| Compound | Space group | Theory | Computed band-gap energy [eV] |
|---|---|---|---|
| monoclinic (ClF)(Cl2)2 | Cm, monoclinic | hybrid DFT (HSE06) | 3.9 |
| rhombohedral Sr15Pd5O24 | R32, rhombohedral | hybrid DFT (HSE06) | 2.9 |
| monoclinic CaMg(PO4)F | C2/c, monoclinic | hybrid DFT (HSE06) | 7.7 |
| W3Te4 | R-3 | hybrid DFT (HSE06) | 0.0 |